Computed values

According to r2SCAN meta-GGA, a Zn atom (bonded to 4 O; 2.85 Å from the defect) at an O vacancy with one H 2.2 Å away (charge -1; as H on metal; the missing O was bonded to 1 In and 3 Zn; the metals nearest to the vacant site are Zn at 1.6 Å, In at 1.9 Å, Zn at 2.1 Å, Zn at 2.2 Å and Zn at 3.2 Å) in amorphous In-Zn-O with In:Zn = 1:3 (remark: not checked against measurements; a learned potential made the glass; the structure isn't a minimum in HSE06; it may ionize in a larger cell; metals trap two of the electrons, and in HSE06 such forms are almost never as stable as charge +1; without the cell's charged background, about 0.2 eV higher per unit of positive charge; with the core hole its sign may differ) has a Zn 1s binding energy shift in the initial-state approximation, relative to the Zn mean in the pristine film of 0.18 eV and a Zn 1s binding energy shift in the initial-state approximation, relative to the same atom without the defect of -0.07 eV.
At the r2SCAN meta-GGA level, a Zn atom (bonded to 4 O; to 3 O without the defect; 2.53 Å from the defect) at interstitial H (charge -1; as a hydroxyl; nearest metals Zn at 2.3 Å, Zn at 2.5 Å, Zn at 2.5 Å, Zn at 2.5 Å and In at 2.8 Å) in amorphous In-Zn oxide (In:Zn = 1:5) (remark: not checked against measurements; a learned potential made the glass; it may ionize in a larger cell; metals trap two of the electrons, and in HSE06 such forms are almost never as stable as charge +1; includes a lasting rearrangement of the glass; without the cell's charged background, about 0.2 eV higher per unit of positive charge; with the core hole its sign may differ) shows a Zn 1s binding energy shift in the initial-state approximation, relative to the Zn mean in the pristine film of -0.11 eV and a Zn 1s binding energy shift in the initial-state approximation, relative to the same atom without the defect of -0.96 eV.
According to r2SCAN meta-GGA, a Zn atom (bonded to 5 O; 2.81 Å from the defect) at an O vacancy with one H 2.7 Å away (charge -1; as H on metal; the missing O was bonded to 1 In and 3 Zn; the metals nearest to the vacant site are Zn at 1.6 Å, Zn at 1.8 Å, In at 2.0 Å, Zn at 2.2 Å and Zn at 3.1 Å) in amorphous In-Ga-Zn oxide (In:Ga:Zn = 5:1:6) (remark: not checked against measurements; a learned potential made the glass; it may ionize in a larger cell; metals trap two of the electrons, and in HSE06 such forms are almost never as stable as charge +1; without the cell's charged background, about 0.2 eV higher per unit of positive charge; with the core hole its sign may differ) has a Zn 1s binding energy shift in the initial-state approximation, relative to the Zn mean in the pristine film of -0.25 eV and a Zn 1s binding energy shift in the initial-state approximation, relative to the same atom without the defect of 0.06 eV.
According to r2SCAN meta-GGA, a Zn atom (bonded to 5 O; to 6 O without the defect; 3.68 Å from the defect) at an O vacancy holding two H (charge +2; as one H on metal and a hydroxyl; the missing O was bonded to 1 In and 2 Zn; nearest metals Zn at 1.9 Å, Zn at 2.0 Å, In at 2.1 Å, In at 3.3 Å and Ga at 3.4 Å) in a-InGaZnO (In:Ga:Zn = 3:1:2) (remark: not checked against measurements; a learned potential made the glass; without the cell's charged background, about 0.2 eV higher per unit of positive charge; with the core hole its sign may differ) has a Zn 1s binding energy shift in the initial-state approximation, relative to the Zn mean in the pristine film of -0.26 eV and a Zn 1s binding energy shift in the initial-state approximation, relative to the same atom without the defect of 0.07 eV.
According to r2SCAN meta-GGA, a Zn atom (bonded to 5 O; 3.33 Å from the defect) at an O vacancy holding one H (charge -1; as H on metal; the missing O was bonded to 1 In, 2 Ga and 1 Zn; nearest metals In at 1.6 Å, Ga at 2.0 Å, Ga at 2.1 Å, Zn at 2.7 Å and Ga at 3.5 Å) in amorphous In-Ga-Zn oxide (In:Ga:Zn = 2:3:1) (remark: not checked against measurements; a learned potential made the glass; it may ionize in a larger cell; metals trap two of the electrons, and in HSE06 such forms are almost never as stable as charge +1; without the cell's charged background, about 0.2 eV higher per unit of positive charge; with the core hole its sign may differ) has a Zn 1s binding energy shift in the initial-state approximation, relative to the Zn mean in the pristine film of -0.52 eV and a Zn 1s binding energy shift in the initial-state approximation, relative to the same atom without the defect of 0.00 eV.
At the r2SCAN meta-GGA level, a Zn atom (bonded to 3 O and 1 H; to 4 O without the defect; 1.67 Å from the defect) at an O vacancy holding two H (charge 0; as two H on metals; the missing O was bonded to 2 Ga and 1 Zn; nearest metals Ga at 1.7 Å, Ga at 2.9 Å, Ga at 3.1 Å, Zn at 3.6 Å and Ga at 3.7 Å) in amorphous Ga-Zn-O with Ga:Zn = 1:1 (remark: not checked against measurements; a learned potential made the glass; includes a lasting rearrangement of the glass; with the core hole its sign may differ) shows a Zn 1s binding energy shift in the initial-state approximation, relative to the Zn mean in the pristine film of 0.31 eV and a Zn 1s binding energy shift in the initial-state approximation, relative to the same atom without the defect of 0.18 eV.
According to r2SCAN meta-GGA, a Zn atom (bonded to 4 O; 3.26 Å from the defect) at interstitial H (charge +1; as a hydroxyl; nearest metals Zn at 2.5 Å, In at 2.6 Å, In at 2.7 Å, Zn at 2.9 Å and In at 3.1 Å) in a-InGaZnO (In:Ga:Zn = 2:1:2) (remark: not checked against measurements; a learned potential made the glass; without the cell's charged background, about 0.2 eV higher per unit of positive charge; with the core hole its sign may differ) has a Zn 1s binding energy shift in the initial-state approximation, relative to the Zn mean in the pristine film of -0.52 eV and a Zn 1s binding energy shift in the initial-state approximation, relative to the same atom without the defect of 0.03 eV.
At the r2SCAN meta-GGA level, a Zn atom (bonded to 4 O; 2.98 Å from the defect) at interstitial H (charge +1; as a hydroxyl; nearest metals Ga at 2.5 Å, In at 2.6 Å, In at 2.7 Å, In at 2.8 Å and In at 2.8 Å) in a-InGaZnO (In:Ga:Zn = 3:2:1) (remark: not checked against measurements; a learned potential made the glass; without the cell's charged background, about 0.2 eV higher per unit of positive charge; with the core hole its sign may differ) shows a Zn 1s binding energy shift in the initial-state approximation, relative to the Zn mean in the pristine film of -0.06 eV and a Zn 1s binding energy shift in the initial-state approximation, relative to the same atom without the defect of -0.06 eV.
At the r2SCAN meta-GGA level, a Zn atom (bonded to 4 O; 2.14 Å from the defect) at an O vacancy (charge 0; the missing O was bonded to 2 Ga and 1 Zn; nearest metals Ga at 1.4 Å, Ga at 1.7 Å, Zn at 2.1 Å, Ga at 3.5 Å and Ga at 3.8 Å) in amorphous Ga-Zn oxide (Ga:Zn = 2:1) (remark: not checked against measurements; a learned potential made the glass; with the core hole its sign may differ) shows a Zn 1s binding energy shift in the initial-state approximation, relative to the Zn mean in the pristine film of 0.39 eV and a Zn 1s binding energy shift in the initial-state approximation, relative to the same atom without the defect of 0.47 eV.
According to r2SCAN meta-GGA, a Zn atom (bonded to 5 O; 3.71 Å from the defect) at interstitial H (charge -1; as H on metal; nearest metals In at 1.8 Å, Zn at 1.9 Å, Zn at 2.5 Å, Zn at 3.0 Å and Zn at 3.0 Å) in a-InGaZnO (In:Ga:Zn = 1:3:6) (remark: not checked against measurements; a learned potential made the glass; usually not the lowest form at this charge; without the cell's charged background, about 0.2 eV higher per unit of positive charge; with the core hole its sign may differ) has a Zn 1s binding energy shift in the initial-state approximation, relative to the Zn mean in the pristine film of -0.10 eV and a Zn 1s binding energy shift in the initial-state approximation, relative to the same atom without the defect of 0.00 eV.
According to r2SCAN meta-GGA, a Zn atom (bonded to 5 O; 2.60 Å from the defect) at interstitial H (charge -1; as a hydroxyl; nearest metals Zn at 2.5 Å, Ga at 2.5 Å, Zn at 2.6 Å, Ga at 2.7 Å and Zn at 2.8 Å) in a-InGaZnO (In:Ga:Zn = 1:1:2) (remark: not checked against measurements; a learned potential made the glass; metals trap two of the electrons, and in HSE06 such forms are almost never as stable as charge +1; includes a lasting rearrangement of the glass; without the cell's charged background, about 0.2 eV higher per unit of positive charge; with the core hole its sign may differ) has a Zn 1s binding energy shift in the initial-state approximation, relative to the Zn mean in the pristine film of -0.22 eV and a Zn 1s binding energy shift in the initial-state approximation, relative to the same atom without the defect of 0.12 eV.
At the r2SCAN meta-GGA level, a Zn atom (bonded to 4 O; to 5 O without the defect; 2.30 Å from the defect) at an O vacancy holding two H (charge +2; as one H on metal and a hydroxyl; the missing O was bonded to 1 Ga and 3 Zn; nearest metals Ga at 1.7 Å, Zn at 2.1 Å, Zn at 2.1 Å, Zn at 2.3 Å and Zn at 3.4 Å) in amorphous Ga-Zn-O with Ga:Zn = 1:5 (remark: not checked against measurements; a learned potential made the glass; without the cell's charged background, about 0.2 eV higher per unit of positive charge; with the core hole its sign may differ) shows a Zn 1s binding energy shift in the initial-state approximation, relative to the Zn mean in the pristine film of 0.17 eV and a Zn 1s binding energy shift in the initial-state approximation, relative to the same atom without the defect of 0.34 eV.
At the r2SCAN meta-GGA level, a Zn atom (bonded to 4 O; 3.44 Å from the defect) at an O vacancy with one H 2.4 Å away (charge -1; as H on metal; the missing O was bonded to 2 In and 2 Zn; the metals nearest to the vacant site are In at 1.8 Å, Zn at 2.2 Å, In at 2.4 Å, Zn at 2.4 Å and Zn at 3.5 Å) in amorphous In-Zn oxide (In:Zn = 1:2) (remark: not checked against measurements; a learned potential made the glass; it may ionize in a larger cell; metals trap two of the electrons, and in HSE06 such forms are almost never as stable as charge +1; without the cell's charged background, about 0.2 eV higher per unit of positive charge; with the core hole its sign may differ) shows a Zn 1s binding energy shift in the initial-state approximation, relative to the Zn mean in the pristine film of -0.08 eV and a Zn 1s binding energy shift in the initial-state approximation, relative to the same atom without the defect of 0.00 eV.
At the r2SCAN meta-GGA level, a Zn atom (bonded to 4 O; 3.40 Å from the defect) at an O vacancy with one H 2.1 Å away (charge -1; as H on metal; the missing O was bonded to 2 In, 1 Ga and 1 Zn; the metals nearest to the vacant site are In at 1.3 Å, In at 2.1 Å, Ga at 2.3 Å, Zn at 2.7 Å and Ga at 3.4 Å) in amorphous InGaZnO4 (cooled at 3 K/ps) (remark: not checked against measurements; a learned potential made the glass; metals trap two of the electrons, and in HSE06 such forms are almost never as stable as charge +1; without the cell's charged background, about 0.2 eV higher per unit of positive charge; with the core hole its sign may differ) shows a Zn 1s binding energy shift in the initial-state approximation, relative to the Zn mean in the pristine film of 0.55 eV and a Zn 1s binding energy shift in the initial-state approximation, relative to the same atom without the defect of 0.29 eV.
According to r2SCAN meta-GGA, a Zn atom (with a share of the trapped electrons; neighbours O at 1.94 and 1.97 Å; nearest metal Ga at 2.49 Å; 1.16 Å from the defect) at an O vacancy with one H 3.6 Å away (charge -1; as H on metal; the missing O was bonded to 1 Ga and 3 Zn; the metals nearest to the vacant site are Zn at 1.2 Å, Ga at 1.6 Å, Zn at 2.4 Å, Ga at 3.0 Å and Ga at 3.5 Å) in a-InGaZnO (In:Ga:Zn = 1:3:2) (remark: not checked against measurements; a learned potential made the glass; metals trap two of the electrons, and in HSE06 such forms are almost never as stable as charge +1; without the cell's charged background, about 0.2 eV higher per unit of positive charge; with the core hole its sign may differ) has a Zn 1s binding energy shift in the initial-state approximation, relative to the Zn mean in the pristine film of 1.09 eV and a Zn 1s binding energy shift in the initial-state approximation, relative to the same atom without the defect of 0.43 eV.
According to r2SCAN meta-GGA, a Zn atom (bonded to 3 O; to 4 O without the defect; 1.90 Å from the defect) at an O vacancy (charge 0; the missing O was bonded to 4 Zn; nearest metals Zn at 1.6 Å, Zn at 1.9 Å, Zn at 1.9 Å, Zn at 3.0 Å and In at 3.6 Å) in a-InGaZnO (In:Ga:Zn = 1:1:4) (remark: not checked against measurements; a learned potential made the glass; with the core hole its sign may differ) has a Zn 1s binding energy shift in the initial-state approximation, relative to the Zn mean in the pristine film of 0.55 eV and a Zn 1s binding energy shift in the initial-state approximation, relative to the same atom without the defect of 0.47 eV.